Calculations on a platinum interstitial (Pt_i) in gallium mononitride (GaN) (charge +3, spin 1/2, about C1 symmetry, nucleus: N with 4 Ga at 1.98 to 2.03 Å and 1 Pt at 2.37 Å, 2.37 Å from the atom with the most spin) with r²SCAN on HSE06 geometries (remark: this charge is never the stable one; in a test radical the isotropic part was over 25% off the all-electron value) yield an isotropic ¹⁴N hyperfine coupling a of 44.7 MHz and an axial ¹⁴N hyperfine coupling b (A∥ = a + 2b) of 7.86 MHz.
With r²SCAN on HSE06 geometries, we obtain for a complex of boron-site carbon and a nitrogen vacancy (C_B–V_N) in c-boron nitride (charge +1, spin 1/2, about C3v symmetry, nucleus: N with 4 B at 1.52 to 1.57 Å, 4.09 Å from the atom with the most spin, mean of 3 alike) (remark: in a test radical the isotropic part was over 25% off the all-electron value) an isotropic ¹⁴N hyperfine coupling a of 4.34 MHz and an axial ¹⁴N hyperfine coupling b (A∥ = a + 2b) of 0.96 MHz.
With DD-PBE0 on HSE06 geometries, we obtain for B on Al's site next to Ge on Al's site in wurtzite AlN (space group P63mc) (charge 0, spin 1/2, about C1 symmetry, nucleus: N with 3 Al at 1.85 to 1.89 Å and 1 Ge at 2.03 Å, 2.03 Å from the atom with the most spin) (remark: this charge is never the stable one) an isotropic ¹⁴N hyperfine coupling a of 82.1 MHz, an axial ¹⁴N hyperfine coupling b (A∥ = a + 2b) of 7.81 MHz, a quadrupole coupling eQVzz/h of ¹⁴N of 1.44 MHz and a net spin on the atom (in its Voronoi cell) of 0.177 electrons.